The S–Zr complex (S_O–Zr_Si) in quartz (SiO2) in P3_221 (global-minimum configuration found for each charge state) was studied in DD-r2SCAN (remark: the supercell may bias an open shell's anisotropy; not checked against measurements), where its slope of defect formation energy vs. (001) biaxial tensile strain, charge state +1, Fermi level at VBM equals -115 meV/%, its lowest slope of formation energy vs. tensile strain among defect orientations, uniaxial stress along [100], charge +1, Fermi level at the valence band maximum equals -109 meV/% and its strain coefficient of the formation energy (tension positive) for uniaxial loading along [100] with free lateral relaxation, most positive over orientations, charge +1, Fermi level at E_V equals 48 meV/%.
Within DFT-HSE06, the N–N complex (N_O–N_O) in polar orthorhombic HfO2 in Pca2_1 (global-minimum configuration found for each charge state) (remark: the supercell may bias an open shell's anisotropy; not checked against measurements) is found to have a slope of defect formation energy vs. (001) biaxial tensile strain, charge state +1, Fermi level at VBM of -63 meV/% and a first derivative of the defect formation energy with respect to tensile strain, [100] uniaxial stress, q = +1, Fermi level pinned at the top of the valence band of 19 meV/%.
The Ga–O complex (Ga_In–O_i) in cubic In2O3 (global-minimum configuration found for each charge state) was studied in DD-r2SCAN (remark: the supercell may bias an open shell's anisotropy; not checked against measurements), where its lowest (most negative or least positive) strain derivative of the formation energy among defect orientations, (001) biaxial tension, charge state +1, Fermi level at the valence band maximum equals -36 meV/%, its upper bound over defect orientations of the formation energy change per unit tensile biaxial strain in the (001) plane, charge +1, Fermi level at VBM equals 27 meV/%, its lowest slope of formation energy vs. tensile strain among defect orientations, uniaxial stress along [110], charge +1, Fermi level at the valence band maximum equals -62 meV/% and its strain coefficient of the formation energy (tension positive) for uniaxial loading along [110] with free lateral relaxation, most positive over orientations, charge +1, Fermi level at E_V equals 37 meV/%.
Within DD-r2SCAN, the N–Y complex (N_O–Y_Ge) in quartz-type GeO2 (global-minimum configuration found for each charge state) (remark: the pair may not be bound; the supercell may bias an open shell's anisotropy; not checked against measurements) is found to have a slope of defect formation energy vs. (001) biaxial tensile strain, charge state -1, Fermi level at VBM of -88 meV/%, a lowest slope of formation energy vs. tensile strain among defect orientations, uniaxial stress along [100], charge -1, Fermi level at the valence band maximum of -64 meV/% and a strain coefficient of the formation energy (tension positive) for uniaxial loading along [100] with free lateral relaxation, most positive over orientations, charge -1, Fermi level at E_V of 22 meV/%.